First-principles data

r²SCAN run on hexagonal Au5Ba (space group P6/mmm, #191) finished: G-modulus = 18 GPa, modulus of elasticity = 52 GPa